Simulation summary

[PBEsol] AlRhCu₂Ni₂ (No. 44): ΔEf = -0.11 eV/atom
[r²SCAN+D3(BJ)] Li₂N₂C₂SO (No. 6): ΔEf = -0.81 eV/atom
[PET-OMat-S (machine-learned potential)] Co₄LiGaGe₂ (No. 123): ΔEf = -0.22 eV/atom
[SG4] Cd₄SSe₂Te (No. 123): ΔEf = -0.39 eV/atom
[TPSS] Sn₂TiS₂Se₄ (No. 164) (remark: doubtful: it includes the strain energy of another functional's geometry): ΔEf = -0.64 eV/atom
[r²SCAN+D3(BJ)] AgAlP₂SeS₅ (No. 1): ΔEf = -0.57 eV/atom
[TPSS] CoPt₄Ni₃ (No. 139): ΔEf = -0.09 eV/atom
[N12] MoCo (No. 166) (remark: not the ground state): ΔEf = 0.25 eV/atom
[MS1] CoNi2Li (P4/mmm): ΔEf = 0.03 eV/atom
[LAK] WTi₂Mo₂C₅ (No. 160) (remark: doubtful: it includes the strain energy of another functional's geometry): ΔEf = -0.29 eV/atom
[PBEsol] In₂PAs (No. 166): ΔEf = -0.07 eV/atom
[PBEsol] Ru₆CoNi (No. 200): ΔEf = 0.39 eV/atom
[AM05] ZrMoSi₂C₄ (No. 156), ordered P3m1 structure with 30% unlike-atom pairs (remark: doubtful: it includes the strain energy of another functional's geometry): ΔEf = 0.18 eV/atom
[MACE-MPA-0 (machine-learned potential)] HfTiNi2Cu2In2 (I-4): ΔEf = -0.16 eV/atom
[r2SCAN] Sc₂InGaN₄ (No. 44): ΔEf = -1.08 eV/atom
[WC] Cu₂ZnSiS₂Te₂ (No. 5) (remark: doubtful: it includes the strain energy of another functional's geometry): ΔEf = -0.32 eV/atom
[LDA] Sr2MgTe3 (P-3m1), P-3m1 order with 17% unlike pairs (remark: doubtful: it includes the strain energy of another functional's geometry): ΔEf = -1.41 eV/atom
[PET-OMat-S (machine-learned potential)] Sr₂Ni₄Mg₃Zn₃ (No. 191): ΔEf = -0.14 eV/atom
[LDA] Ba₂Mg₄Cu₂ZnCd (No. 99) (remark: doubtful: it includes the strain energy of another functional's geometry): ΔEf = -0.05 eV/atom
[HSE06] Ba₄BiTe₂Br (No. 139): ΔEf = -1.86 eV/atom
[OFR2] Ta₂V₃Rh (No. 166): ΔEf = -0.27 eV/atom
[MACE-MPA-0 (machine-learned potential)] RuPt2AgAl4 (Pmmm): ΔEf = -0.69 eV/atom
[r2SCAN] Ba₂Pt₂Pd₂P₃ (No. 119): ΔEf = -0.96 eV/atom
[r2SCAN] WTl₂OF₅ (No. 107): ΔEf = -2.30 eV/atom
[PET-OMat-S (machine-learned potential)] NiPdSn₈ (No. 21): ΔEf = -0.18 eV/atom
[r2SCAN] Ba₅Mg₆ (No. 187): ΔEf = -0.05 eV/atom
[rMS-RPBEl] Co2Al3 (P-3m1): ΔEf = -0.41 eV/atom
[r²SCAN+rVV10] TaW₃Ni₂ (No. 65): ΔEf = 0.05 eV/atom
[SCAN+rVV10] K2PbF2I4 (I4/mmm) (remark: doubtful: it includes the strain energy of another functional's geometry): ΔEf = -1.50 eV/atom
[PET-MAD-S 1.6 (machine-learned potential)] PbZnS₂ (No. 122): ΔEf = -0.71 eV/atom
[MACE-MPA-0+D3(BJ) (machine-learned potential)] CdHgZn₂Te₄ (No. 39), ordered Cm structure with 62% unlike-atom pairs: ΔEf = -0.30 eV/atom
[PBEsol] Ti2TaMo5 (P4/mmm): ΔEf = -0.12 eV/atom